Calculated properties

r2SCAN+rVV10 with HSE06 band edges predicts that gallium-site titanium (TiGa) in cubic gallium(III) antimonide (chemical potentials referenced to the elemental phases) (remark: an unsure finite-size correction; not checked against measurements) has an E_form (EF at midgap) of 0.98 eV and a thermodynamically stable charge state at EF = E_VBM + Eg/2 of 0.00 e. PBE0-D3(BJ)//ωB97X-D3(BJ) predicts that the gas-phase dissociative electron attachment e⁻ + GaF3(OMe2) → GaF2(OMe2) + F⁻ (remark: not checked against measurements) has a thermodynamic threshold (T = 0 K) of 2.18 eV. LC-ωPBE-D3(BJ)/SMD//B3LYP-D4 with no outer waters predicts that the aqueous conversion of [CoCl2(OH)(H2O)2]⁻ (trigonal bipyramidal, quartet) to [CoCl2(OH)(H2O)]⁻ (tetrahedral, quartet) (balancing H2O in the liquid state) (remark: not checked against measurements) has a standard free energy change ΔG° at 25 °C of -18.6 kJ mol⁻¹. r2SCAN molecular dynamics predicts that the recoil ejection of H from the surface of Ru(0001), with a full layer of H in fcc hollows (1.01 nm² slab at 0 K, outermost H launched along the outward normal, 3 bonds to substrate Ru) (remark: this method missed its lab check on differences between elements' cohesive energies; from the kinematics of one elastic head-on hit from behind, so not a sputtering threshold) has a min. He ion impact energy for threshold recoil of 4.52 eV, a min. Ne ion impact energy for threshold recoil of 16.0 eV, a min. Ar ion impact energy for threshold recoil of 30.3 eV, a min. Kr ion impact energy for threshold recoil of 61.9 eV, a min. Xe ion impact energy for threshold recoil of 96.1 eV and a minimum incident electron energy to transfer the threshold recoil energy of 1.34 keV. LAK gives B3 Re7 (space group P6_3mc) (at the r2SCAN equilibrium geometry) a ρ₀λ product along a (constant mean free path approximation) of 17.3 ×10⁻¹⁶ Ω m², a product of bulk resistivity and electron mean free path for current along c, with constant mean free path of 14.1 ×10⁻¹⁶ Ω m² and a resistivity-mean free path product ρλ in the constant-λ approximation (from the orientationally averaged conductivity) of 16.1 ×10⁻¹⁶ Ω m². r2SCAN with semicore states predicts that a Ga atom (bonded to 5 O at 1.83 to 2.08 Å) in glassy InGaZnO4 (defect-free quenched configuration #4) (remark: such values missed their lab check; a learned potential made the glass) has a ⁷¹Ga quadrupole coupling constant (C_Q) of 16.1 MHz. transition-state theory on optB88-vdW//r2SCAN+rVV10 predicts that MoOCl4 adsorbed on a full inhibitor layer of acetic acid (bound by AcOH + OH* → C2H3O2* + H2O; 5.4 per nm²) on amorphous Al2O3 with 7.2 OH/nm² (cell footprint 1.11 nm², gas pressure set to 10 Pa) (remark: not checked against measurements; one patch of a glass that a learned potential made; the reference layer relaxed to a lower form; the slab has a lower form; with estimated vibrations) has a log10(equilibrium coverage) of the molecularly adsorbed species at 400 °C, as a fraction of sites and with reactions neglected of -6.3. DD-PBE0 on HSE06 geometries predicts that silicon-site chromium (CrSi) in beta-trisilicon tetranitride (space group P6_3/m) (charge -1, spin 3/2, about Cs symmetry, nucleus: N with 2 Si at 1.68 Å and 1 Cr at 1.89 Å, 1.89 Å from the atom with the most spin) has a ¹⁴N isotropic hyperfine coupling constant of -4.44 MHz, an axial part b of the ¹⁴N hyperfine interaction (A∥ = a_iso + 2b) of 0.74 MHz, a ¹⁴N quadrupole coupling constant e²qQ/h of -1.86 MHz and a N↑ − N↓ in the atom's Voronoi cell of 0.028 electrons. r2SCAN+rVV10//rev-vdW-DF2 predicts that the reaction Ni(iPr-amd)2* → Ni(CH3CH(CH3)NC(CH2)NCH(CH3)CH3)(iPr-amd)* + H* on Ni/Si-terminated NiSi(111) precovered with 2.6 H per nm² (1.54 nm² cell, iPr-amd: N,N'-diisopropylacetamidinate) (remark: the same calculation in rev-vdW-DF2 missed its lab check on clean surfaces' barriers; the surface itself rearranges; the layer rearranges into a higher form than its reference, and a lower one may exist) has a forward activation barrier from the adsorbed reactant of 1.09 eV. ωB97M-V/SMD//B3LYP-D4 predicts that HBr-induced splitting of GaCl2(H2O)-AsH2 (GaAs model cluster) at its Ga–As bond under aqueous conditions (3 more waters included explicitly, 1 mol dm⁻³ etchant with its components already associated, metal first takes up the new ligand) (remark: this method missed its lab check; in ωB97M-V/SMD it lies below a neighboring minimum, so is no barrier from that side; includes the metal's uptake of water; the metal may hold too few waters) has a Gibbs free energy change from the isolated reactants to transition state 3 (gallium–arsenic bond scission) at 25 °C of 3.9 kJ mol⁻¹. r2SCAN ΔSCF predicts that a Ti atom (bonded to 1 F at 1.98 Å and 5 N at 1.99 to 2.13 Å; bonded to the added F; 0.4 Å into the electrode from the electrode's outer plane) at F on O's site (1.6 Å into the monoclinic HfO2(010) from the electrode's outer plane) in a stack of O-enriched TiN(001)/monoclinic HfO2(010)/TiN(001) heterostructure (O excess of 7.5 nm⁻²) (remark: atoms' shifts narrowly missed their lab check; one small model of the interface) has a Ti 2p BE shift vs. the same atom without the defect of -0.26 eV. PBE0-D3(BJ)//ωB97X-D3(BJ) gives the dissociation of an isolated SnCl2(OH)2 molecule into SnCl(OH)2 and Cl⁻ upon capture of a free electron (remark: not checked against measurements) a thermodynamic threshold (T = 0 K) of 0.07 eV. B2GP-PLYP-D3(BJ)//ωB97X-D3(BJ) gives the gas-phase dissociative electron attachment e⁻ + Ir(CO)2(NO) → Ir(CO)2 + NO⁻ (remark: not checked against measurements) a thermodynamic threshold (T = 0 K) of 2.22 eV. rev-vdW-DF2 gives the reaction Rh(Me-amd)(CO)2* + H* → Rh(CO)2* + HMe-amd* on Al/Rh-terminated RhAl(110) (HMe-amd: N,N'-dimethylacetamidine, Me-amd: N,N'-dimethylacetamidinate) (remark: this method puts whole depositions too far uphill) a reaction energy at infinite separation of the adsorbed species of -0.24 eV. ωB97M-V//r2SCAN+rVV10 gives the reaction O-H* + HfCp(NMe2)3 → O-Hf(C5H5)(NMe2)2* + HNMe2 (HfCp(NMe2)3 = (cyclopentadienyl)tris(dimethylamido)hafnium) at a full inhibitor layer of 2,2,6,6-tetramethyl-3,5-heptanedione (enol) (bound by Hthd + OH* → C11H19O2* + H2O; 1.4 per nm²), less one molecule per cell, on amorphous SiO2 with 4.1 OH/nm² (A = 1.45 nm² per cell) (remark: not checked against measurements; from a constrained structure, not a true saddle; one patch of a glass that a learned potential made; the slab has a lower form) a transition-state level, with the zero of energy at the separated reactants of -1.16 eV and a ΔE‡ shift of the TS level by the inhibitor (inhibited − uninhibited, best site on each) of 0.55 eV. PBEsol + Boltzmann transport with a constant relaxation time gives Ba1 Mo3 Se3 (space group P6_3/m) (at the r2SCAN equilibrium geometry) (remark: the same calculation in r2SCAN missed its lab check on Hall coefficients for a constant mean free path; the mean Hall coefficient's sign depends on the scattering that is assumed; may not be converged; so anisotropic that a polycrystal's value can lie far from the mean) a weak-field ordinary Hall coefficient at 295 K with the magnetic field along the a axis of -3.54 ×10⁻¹⁰ m³/C, a RH (ordinary, B → 0, B ∥ c, T = 295 K, negative if electron-like) of 16.8 ×10⁻¹⁰ m³/C and a 295 K ordinary Hall coeff. (low field, avg. over directions, − for electrons, + for holes) of 3.25 ×10⁻¹⁰ m³/C.